When an O atom (bonded to 2 In, 1 Ga and 1 Zn; 1.67 Å from the defect) at interstitial H (charge -1; as a hydroxyl; nearest metals Zn at 2.4 Å, Ga at 2.5 Å, In at 2.6 Å, In at 2.7 Å and Zn at 3.0 Å) in a-InGaZnO$_4$ cooled at a rate of 3 × 10¹² K/s is calculated with LAK on r²SCAN geometries (remark: such values missed their lab check; a learned potential made the glass; it may ionize in a larger cell; metals trap two of the electrons, and in HSE06 such forms are almost never as stable as charge +1; includes a lasting rearrangement of the glass), the C_Q(¹⁷O) is 2.10 MHz.